First-principles data

## monoclinic PdCo7Si2Ge2 (space group No. 6), neutral antisite silicon on the germanium sublattice (site 1 of 2), 24-atom host supercell, chemical potentials taken from the elemental phases
DFT (r2SCAN) results
energy of formation: -0.88 eV

## PtBi2 (space group P-3m1), neutral Pt vacancy, 27-atom cell, Bi-rich
hybrid DFT (HSE06) results
remark: doubtful: it includes the strain energy of another functional's geometry
energy of formation: 0.51 eV

## orthorhombic Ge7C (space group No. 44), neutral antisite carbon on the germanium sublattice (site 2 of 7), 32-site supercell, μ_C at the C-rich limit
r²SCAN+rVV10 results
energy of formation: 2.54 eV

## Sc2ZrPd3 (space group P4/mmm), neutral Pd vacancy (8-fold site), 24-atom cell, from the pure elements
N12 results
remark: doubtful: it includes the strain energy of another functional's geometry
energy of formation: 2.48 eV

## Hf3ZrRh2 (space group P4/mmm), neutral Rh vacancy, 24-atom cell, from the pure elements
vdW-DF3-opt1 results
remark: doubtful: it includes the strain energy of another functional's geometry
energy of formation: 2.79 eV

## tetragonal Y2IrPdC (space group No. 123), neutral palladium-site vacancy, 40-atom host supercell, chemical potentials taken from the elemental phases
hybrid DFT (HSE06) results
remark: doubtful: it includes the strain energy of another functional's geometry
energy of formation: 1.73 eV

## orthorhombic Ti3AlB4 (space group No. 47), neutral antisite boron on the aluminum sublattice, 32-atom host supercell, chemical potentials taken from the elemental phases
hybrid DFT (HSE06) results
remark: doubtful: it includes the strain energy of another functional's geometry
energy of formation: 2.03 eV

## orthorhombic K2NaInSb2 (space group No. 64), neutral antimony-site vacancy (4-fold site), 24-atom host supercell, chemical potentials taken from the elemental phases
DFT (PBEsol) results
remark: doubtful
energy of formation: 1.82 eV

## orthorhombic Ta3MoS6Se2 (space group No. 44), neutral tantalum-site vacancy (next to 4 S and 2 Se), 24-atom host supercell, chemical potentials taken from the elemental phases
rVV10 results
energy of formation: 5.43 eV

## orthorhombic TiNbWRu (space group No. 47), neutral antisite niobium on the ruthenium sublattice, 32-atom host supercell, chemical potentials taken from the elemental phases
hybrid DFT (HSE06) results
remark: doubtful: it includes the strain energy of another functional's geometry
energy of formation: 1.73 eV

## rhombohedral La3Y5S8 (space group No. 166), neutral sulfur-site vacancy (next to 2 La and 4 Y), 32-atom host supercell, chemical potentials taken from the elemental phases
hybrid DFT (HSE06) results
remark: doubtful: it includes the strain energy of another functional's geometry
energy of formation: 4.38 eV

## ScCuZnAl (space group F-43m), neutral Sc-on-Zn antisite, 32-atom cell, from the pure elements
PET-OMat-S (machine-learned potential) results
energy of formation: 1.07 eV

## monoclinic Li2PbGeS3Se (space group No. 8), neutral antisite germanium on the lead sublattice, 32-atom host supercell, chemical potentials taken from the elemental phases
DFT (LDA) results
remark: doubtful: it includes the strain energy of another functional's geometry
energy of formation: 1.12 eV

## tetragonal Hf2PdAg3 (space group No. 99), neutral silver-site vacancy (next to 4 Ag, 5 Hf and 1 Pd), 24-atom host supercell, chemical potentials taken from the elemental phases
DFT (PBEsol) results
energy of formation: 1.59 eV

## triclinic In6GaAs6Sb (space group No. 1), neutral native indium interstitial, 28-atom host supercell, chemical potentials taken from the elemental phases
DFT (LDA) results
remark: doubtful: it includes the strain energy of another functional's geometry
energy of formation: 1.54 eV

## TiV2Sn (space group P42/mmc), neutral V-on-Ti antisite, 32-atom cell, from the pure elements
DFT (r2SCAN) results
energy of formation: 0.04 eV